DFT results

[HISS] monoclinic HfO2 [P21/c], Ta_i defect, μ_tot(q = +2) = 1 μB, μ_tot(q = +1) = 0 μB (remark: such values missed their lab check): vertical emission energy for radiative electron capture at charge state +2 = 0.92 eV, vertical excitation energy from the defect level to the CBM, initial charge state +1 = 2.50 eV